First-principles data

When tetragonal calcium peroxide is calculated with GW (G0W0 from PBE), the calculated minimum direct band gap is 5.632 eV.